Within DFT-r2SCAN, Ge3Hf3N8 (Pm) is found to have a mean distance from the Hf site to its 4 nearest neighbours of 2.014 Å.
HfSi5N8 (Pm) was studied in DFT (LDA), where its mean distance from the Hf site to its 4 nearest neighbours equals 1.962 Å.
Zr6HfGeO16 (C2) was studied in DFT-PBE, where its mean distance from the Hf site to its 4 nearest neighbours equals 2.010 Å.
monoclinic HfSiGeO6 (P2, monoclinic) was studied in DFT (LDA), where its mean distance from the Hf site to its 4 nearest neighbours equals 1.915 Å.